First-principles data

Crystal & System & Method & Remark & Result \\
\hline
a C dangling bond (backed by three Si) with added F near the interface of Al2O3 on 4H-SiC(0001) & 1.1 Å into the 4H-SiC from interface 2, the C face, (000-1), of 4H-SiC against Al2O3 & r2SCAN meta-GGA & one site in one model; the site was built around H, so may be tight; a lower structure may be missing; the passivant also bonds to other atoms; not checked against measurements & energy released on binding a free F atom, with the defect in charge state 0 both before and after 3.35 eV; binding energy with respect to free atomic fluorine (positive when bound) for E_F at the valence band edge of 4H-SiC 3.35 eV; F binding energy E_b (free-atom reference, positive if bound, E_F at 4H-SiC midgap) 2.99 eV; F binding energy E_b (free-atom reference, positive if bound, E_F at the 4H-SiC CBM) 1.68 eV \\
an O vacancy with added F near the interface of amorphous Al2O3 on amorphous InGaZnO4 & 2.0 Å into the amorphous Al2O3 from interface 1 & HISS & one site in one model; a lower structure may be missing; not checked against measurements & energy required to remove the F atom to a free atom, with the Fermi level at the VBM of amorphous InGaZnO₄ 2.88 eV; binding energy of F relative to a free F atom (positive if bound), Fermi level at midgap of amorphous InGaZnO₄ 4.65 eV; fluorine binding energy (positive when bound, relative to the free atom) for E_F at the bottom of the conduction band of amorphous InGaZnO₄ 6.43 eV \\
near-interface C dangling bond (three C–Si back bonds) in polar-face 4H-SiC/SiO₂ after F addition & 0.9 Å into the 4H-SiC from interface 2, the C face, (000-1), of 4H-SiC against SiO2 & r2SCAN meta-GGA & one site in one model; the site was built around H, so may be tight; a lower structure may be missing; not checked against measurements & energy released on binding a free F atom, with the defect in charge state 0 both before and after 3.66 eV; binding energy with respect to free atomic fluorine (positive when bound) for E_F at the valence band edge of 4H-SiC 3.66 eV; F binding energy E_b (free-atom reference, positive if bound, E_F at 4H-SiC midgap) 3.66 eV; F binding energy E_b (free-atom reference, positive if bound, E_F at the 4H-SiC CBM) 2.53 eV \\
an O vacancy with added F near the interface of amorphous Al2O3 on amorphous In3GaZn2O8 & 5.2 Å into the amorphous Al2O3 from interface 1 & HSE06 hybrid DFT & one site in one model; not checked against measurements & energy released on binding a free F atom, with the defect in charge state +1 both before and after 7.17 eV \\
(W_Ga + F) near the a-SiO₂/a-InGaZnO₄ interface (model 2) & 4.0 Å into the amorphous InGaZnO4 from interface 1 & HISS & one site in one model; includes a wider rearrangement of the stack; an unsure charge correction; not checked against measurements & energy required to remove the F atom to a free atom, with the Fermi level at the VBM of amorphous InGaZnO₄ 1.38 eV; binding energy of F relative to a free F atom (positive if bound), Fermi level at midgap of amorphous InGaZnO₄ 3.16 eV; fluorine binding energy (positive when bound, relative to the free atom) for E_F at the bottom of the conduction band of amorphous InGaZnO₄ 4.93 eV \\
missing O atom with F added, near the boundary of amorphous HfO₂ on amorphous In₂O₃ & 2.0 Å into the amorphous HfO2 from interface 1 & HISS & one site in one model; a lower structure may be missing; not checked against measurements & energy required to remove the F atom to a free atom, with the Fermi level at the VBM of amorphous In₂O₃ 2.36 eV; binding energy of F relative to a free F atom (positive if bound), Fermi level at midgap of amorphous In₂O₃ 3.84 eV; fluorine binding energy (positive when bound, relative to the free atom) for E_F at the bottom of the conduction band of amorphous In₂O₃ 5.32 eV \\
missing O atom with F added, near the boundary of amorphous HfO₂ on amorphous InGa₃Zn₂O₈ & 1.0 Å into the amorphous HfO2 from interface 1 & HSE06 hybrid DFT & one site in one model; includes a wider rearrangement of the stack; not checked against measurements & energy released on binding a free F atom, with the defect in charge state +1 both before and after 6.96 eV \\
an O vacancy with added F near the interface of Al2O3 on Si(001) & 0.2 Å into the amorphous Al2O3 from interface 1, the upper (001) face of Si against Al2O3 & HSE06 hybrid DFT & one site in one model; not checked against measurements & energy released on binding a free F atom, with the defect in charge state 0 both before and after 3.59 eV; F detachment energy to a free atom (electron chemical potential at the Si valence band top, positive if bound) 4.67 eV; binding energy relative to an isolated F atom with the Fermi level at Si midgap (positive = bound) 4.11 eV; energy gained on binding a free fluorine atom when the Fermi level lies at the conduction band minimum of silicon 4.33 eV \\
missing O atom with F added, near the boundary of amorphous Al₂O₃ on amorphous InGaZn₄O₇ & 0.1 Å into the amorphous Al2O3 from interface 1 & HSE06 hybrid DFT & one site in one model; a nearby site is lower; a lower state of another sort isn't counted; a lower structure may be missing; not checked against measurements & energy required to remove the F atom to a free atom, with the Fermi level at the VBM of amorphous InGaZn₄O₇ 3.24 eV; binding energy of F relative to a free F atom (positive if bound), Fermi level at midgap of amorphous InGaZn₄O₇ 4.48 eV; fluorine binding energy (positive when bound, relative to the free atom) for E_F at the bottom of the conduction band of amorphous InGaZn₄O₇ 5.71 eV \\
Ga dangling bond (backed by three As) with added F near the interface of Al2O3 on In0.5Ga0.5As(110) & 1.1 Å into the In0.5Ga0.5As from interface 1, the upper (110) face of In0.5Ga0.5As against Al2O3 & HSE06 hybrid DFT & one site in one model; the site was built around H, so may be tight; a lower structure may be missing; the passivant also bonds to other atoms; not checked against measurements & energy released on binding a free F atom, with the defect in charge state 0 both before and after 5.82 eV; energy released on binding a free F atom when E_F lies at the top of the In₀.₅Ga₀.₅As valence band 4.80 eV; E_bind(F) (isolated-atom reference, exothermic positive, E_F at midgap of In₀.₅Ga₀.₅As) 5.06 eV; binding energy relative to an isolated F atom with the Fermi level at the conduction band minimum of In₀.₅Ga₀.₅As (positive = bound) 5.32 eV \\
missing O atom with F added, near the boundary of amorphous HfO₂ on amorphous InGaZn₄O₇ & 5.4 Å into the amorphous HfO2 from interface 1 & HSE06 hybrid DFT & one site in one model; the defect moves or rebonds away from this site; a lower structure may be missing; not checked against measurements & energy required to remove the F atom to a free atom, with the Fermi level at the VBM of amorphous InGaZn₄O₇ 1.46 eV; binding energy of F relative to a free F atom (positive if bound), Fermi level at midgap of amorphous InGaZn₄O₇ 2.70 eV; fluorine binding energy (positive when bound, relative to the free atom) for E_F at the bottom of the conduction band of amorphous InGaZn₄O₇ 3.93 eV \\
missing O atom with F added, near the boundary of amorphous HfO₂ on amorphous In₃GaZn₂O₈ & 0.5 Å into the amorphous In3GaZn2O8 from interface 1 & HISS & one site in one model; not checked against measurements & energy released on binding a free F atom, with the defect in charge state +1 both before and after 6.45 eV; fluorine binding energy (positive when bound, relative to the free atom) for E_F at the bottom of the conduction band of amorphous In₃GaZn₂O₈ 4.93 eV \\
missing O atom with F added, near the boundary of amorphous Al₂O₃ on amorphous SiO₂ & 0.6 Å into the amorphous Al2O3 from interface 1 & HISS & one site in one model; includes a wider rearrangement of the stack; an unsure charge correction; not checked against measurements & energy released on binding a free F atom, with the defect in charge state +1 both before and after 7.74 eV \\
Si dangling bond (backed by three Si) with added F near the interface of SiO2 on Si(001) (model 3) & 0.9 Å into the Si from interface 2 & HSE06 hybrid DFT & one site in one model; the site was built around H, so may be tight; a lower structure may be missing; not checked against measurements & energy released on binding a free F atom, with the defect in charge state 0 both before and after 5.49 eV; F detachment energy to a free atom (electron chemical potential at the Si valence band top, positive if bound) 5.49 eV; binding energy relative to an isolated F atom with the Fermi level at Si midgap (positive = bound) 5.49 eV; energy gained on binding a free fluorine atom when the Fermi level lies at the conduction band minimum of silicon 5.30 eV \\
O vacancy with added F near the interface of orthorhombic Hf0.5Zr0.5O2(100) on amorphous SiO2 & 0.7 Å into the orthorhombic Hf0.5Zr0.5O2 from interface 1 & HSE06 hybrid DFT & one site in one model; not checked against measurements & energy released on binding a free F atom, with the defect in charge state +1 both before and after 6.82 eV; energy released on binding a free F atom, with the defect in charge state 0 both before and after 6.33 eV; binding energy (positive if bound) relative to a free F atom (Fermi level at the VBM of orthorhombic Hf0.5Zr0.5O2) 2.39 eV; binding energy (positive if bound) relative to a free F atom (Fermi level at mid-gap of orthorhombic Hf0.5Zr0.5O2) 5.17 eV; binding energy (positive if bound) relative to a free F atom (Fermi level at the CBM of orthorhombic Hf0.5Zr0.5O2) 6.37 eV \\
Si dangling bond (backed by two Si and one O) with added F near the interface of HfO2/nitrided SiO2 on Si(001) & 0.4 Å into the Si from interface 4, the lower (001) face of Si against SiO2 & r2SCAN meta-GGA & one site in one model; the site was built around H, so may be tight; a lower structure may be missing; not checked against measurements & energy released on binding a free F atom, with the defect in charge state 0 both before and after 6.32 eV; F detachment energy to a free atom (electron chemical potential at the Si valence band top, positive if bound) 6.32 eV; binding energy relative to an isolated F atom with the Fermi level at Si midgap (positive = bound) 6.32 eV; energy gained on binding a free fluorine atom when the Fermi level lies at the conduction band minimum of silicon 6.32 eV \\
Si₄O₅N₂/Si(001) & Si dangling bond (backed by three Si, a centre of the Pb family) with added F near the interface, 0.9 Å into the Si from interface 1 & r2SCAN meta-GGA & one site in one model; the site was built around H, so may be tight; a lower structure may be missing; not checked against measurements & energy released on binding a free F atom, with the defect in charge state 0 both before and after 5.28 eV; F detachment energy to a free atom (electron chemical potential at the Si valence band top, positive if bound) 5.28 eV; binding energy relative to an isolated F atom with the Fermi level at Si midgap (positive = bound) 5.28 eV; energy gained on binding a free fluorine atom when the Fermi level lies at the conduction band minimum of silicon 5.28 eV \\
Ge dangling bond (backed by three O) with added F near the interface of nitrided GeO2 on Ge(001) & 5.1 Å into the amorphous GeO2 from interface 1 & HISS & one site in one model; the defect moves or rebonds away from this site; the site was built around H, so may be tight; a lower structure may be missing; not checked against measurements & F detachment energy to a free atom (electron chemical potential at the Ge valence band top, positive if bound) 5.03 eV \\
Ge dangling bond with two Ge back bonds and one O back bond near the Ge(001)/Al₂O₃ interface after F addition & 0.8 Å into the Ge from interface 1, the upper (001) face of Ge against Al2O3 & HSE06 hybrid DFT & one site in one model; the site was built around H, so may be tight; a lower structure may be missing; the passivant also bonds to other atoms; not checked against measurements & energy released on binding a free F atom, with the defect in charge state 0 both before and after 4.94 eV; F detachment energy to a free atom (electron chemical potential at the Ge valence band top, positive if bound) 4.94 eV; binding energy relative to an isolated F atom with the Fermi level at Ge midgap (positive = bound) 4.71 eV; energy gained on binding a free fluorine atom when the Fermi level lies at the conduction band minimum of germanium 4.37 eV \\
Si dangling bond (backed by two O and one Ge) with added F near the interface of SiO2 on Ge(001) & 1.1 Å into the amorphous SiO2 from interface 2 & HSE06 hybrid DFT & one site in one model; the site was built around H, so may be tight; a lower structure may be missing; not checked against measurements & F detachment energy to a free atom (electron chemical potential at the Ge valence band top, positive if bound) 5.20 eV; binding energy relative to an isolated F atom with the Fermi level at Ge midgap (positive = bound) 5.54 eV; energy gained on binding a free fluorine atom when the Fermi level lies at the conduction band minimum of germanium 5.87 eV \\
trivalent Si (bonded to one Ge, one O and one Si) with added F near the interface of the HfO₂/SiO₂ gate dielectric with strained Si₀.₇₅Ge₀.₂₅(001) lattice-matched to Si & 0.6 Å into the Si0.75Ge0.25 from interface 1, the upper (001) face of Si0.75Ge0.25 against SiO2 & r2SCAN meta-GGA & one site in one model; the site was built around H, so may be tight; a lower structure may be missing; not checked against measurements & energy released on binding a free F atom, with the defect in charge state 0 both before and after 6.13 eV; energy released on binding a free F atom when E_F lies at the top of the Si₀.₇₅Ge₀.₂₅ valence band 6.13 eV; E_bind(F) (isolated-atom reference, exothermic positive, E_F at midgap of Si₀.₇₅Ge₀.₂₅) 6.13 eV; binding energy relative to an isolated F atom with the Fermi level at the conduction band minimum of Si₀.₇₅Ge₀.₂₅ (positive = bound) 6.13 eV \\